* beta-silicon nitride, defect pair of a hafnium atom occupying a silicon lattice site and a hafnium atom occupying a silicon lattice site, charge 0, atom: N with 1 Si at 1.67 Å and 2 Hf at 1.98 Å, 2.0 Å from the defect: r2SCAN Bader charge of N (ground state) -1.89 e, change in the Bader charge of N (from the perfect crystal) 0.42 e
* bare AlN(10-10), surface N atom (bonded to 3 Al, and to Cl of the adsorbate; level with the adsorbate-free surface's top heavy atom) beside reacted Cl2 (split into Cl (on Al) and Cl (on N)), coverage 1.08 per nm²: r2SCAN on r2SCAN+rVV10 geometries (remark: other products may be lower) Bader charge of N (ground state) -1.54 e